Simulation summary

silanol-terminated SiO2 (α-cristobalite, (101) face) with 4.9 single ≡Si–OH sites per nm², O atom (in C7H12HfNO; bonded to H and Hf; accepting an H bond from O, donating an H bond to O) of the adsorbed product of the step O-Hf(C5H5)(NMe2)2* + H2O → O-Hf(C5H5)(NMe2)(OH)* + HNMe2 (earlier: HfCp(NMe2)3 binds at O-H and loses NMe2 as HNMe2), coverage 0.61 per nm² by r2SCAN+rVV10 (remark: the product may have lower forms) → d(O–H) 0.97 Å, d(O–Hf) 1.95 Å, length of the hydrogen bond accepted from oxygen, measured between H and the acceptor 1.70 Å, H···O distance of the donated hydrogen bond 2.03 Å, height h above the top non-H atom of the adsorbate-free slab 1.2 Å